First-principles data

| Formula | Space group | Case | Method | Theoretical electronic band gap [eV] | observed |
|---|---|---|---|---|---|
| Ir$_{2}$Sn$_{3}$ | #15 | (010) slab, 6.0-Å-thick slab | HSE06 | 0.00 | - |
| CsHg$_{2}$TlTe$_{3}$Se | #1 | - | r2SCAN | 1.43 | - |
| Ta2Mo | P4/mmm | - | r²SCAN+D3(BJ)-ATM | 0.00 | - |
| double perovskite strontium copper tungstate | - | (100) slab, 8.0-Å-thick slab | r2SCAN | 0.00 | - |
| Ni$_{3}$GeSe$_{4}$ | #121 | (100) slab, 10.7-Å-thick slab | PBEsol | 0.00 | - |
| FeAlGe | #129 | (001) slab, 10.9-Å-thick slab | HSE06 | 0.00 | - |
| BaAgBiTe$_{3}$ | #11 | (010) slab, 9.0-Å-thick slab | HSE06 | 1.67 | - |
| InGaAl8As8Sb2 | C2, No. 5 | - | EV93 | 1.28 | - |
| V$_{3}$PO$_{7}$ | #160 | - | HISS | 4.15 | - |
| Mg3Te2Se | Immm | - | LAK | 0.96 | - |
| Ba$_{2}$CaTaO$_{6}$ | #12 | (010) slab, 8.9-Å-thick slab | HISS | 0.00 | - |
| barium titanate | #15 | (001) slab, 11.9-Å-thick slab | HSE06 | 5.35 | bulk BaTiO3 (P4mm): band gap = 3.4 eV (bulk) |